formula & space group & system & functional & remark & result \\
\hline
AgSbTe & C2/m & - & r2SCANh & - & atomic volume 29.9 A^3/atom \\
Ba4CoO6 & R-3c & - & r2SCAN+rVV10 & - & shear modulus μ 44 GPa; E 113 GPa \\
Co3GaPb2 & P6/mmm & (10-10) surface & r2SCAN & - & E$_{vac}$ − E$_{F}$ 4.25 eV \\
Ag2InGaTe2Se2 & C2 & interstitial Ga & a hydrogen-like model (on r2SCAN+rVV10's band mass) & a hydrogen-like estimate & donor energy level below the bottom of the conduction band 0.01 eV \\
BaZn$_{2}$O$_{3}$ & Immm & - & r2SCAN & - & D$_{calc}$ 6.53 g/cm3; energy relative to the most stable decomposition products 25 meV atom⁻¹ \\
V$_{5}$Si$_{4}$ & Pnma & (001) facet & r2SCAN & - & surface energy γ 2.21 J/m^2 \\
Na$_{2}$Pt$_{3}$Ga & R$\bar{3}$m & - & r2SCAN & - & compression modulus 117 GPa \\
YSn$_{2}$ & Cmcm & (111) facet & r2SCAN & - & E$_{vac}$ − E$_{F}$ 3.97 eV \\
GdPdZn & P$\bar{6}$2m & - & r2SCAN+rVV10 & - & atomic volume 19.6 A^3/atom \\
Ti$_{2}$WRh$_{9}$ & R3m & neutral missing rhodium atom (V$_{Rh}$) & r2SCAN & - & change in net magnetic moment per vacancy 0.00 μ_B \\
Ba$_{3}$Ag$_{4}$Au$_{4}$ & Immm & (110) facet & r2SCAN & - & molecular H$_{2}$ adsorption energy (DFT, r2SCAN) -0.07 eV \\
half-Heusler ZrPdSn & - & neutral missing palladium atom (V$_{Pd}$), Pd-rich growth conditions & r2SCAN+rVV10 & - & defect formation enthalpy ΔH$_{f}$ 2.70 eV \\
Na3Sr2TaO6 & C2/m & - & r2SCAN & - & D$_{calc}$ 5.05 g/cm3; energy relative to the most stable decomposition products 22 meV atom⁻¹; cohesive energy 5.30 eV per atom \\
Sc$_{2}$MgGa$_{2}$ & P4/mbm & - & r2SCAN & - & shear modulus μ 50 GPa; E 122 GPa \\
Ag$_{16}$ZnGa$_{6}$B$_{8}$PoS$_{32}$ & I$\bar{4}$ & - & r2SCAN & - & shear modulus μ 16 GPa; E 45 GPa \\
CdVO$_{3}$Cl & Pnma & (010) facet, against: InP & r2SCAN+rVV10 & about 0.3 eV more on a face of like energy & semilocal IP 7.87 eV; E$_{vac}$ − E$_{CBM}$ (semilocal DFT) 4.93 eV \\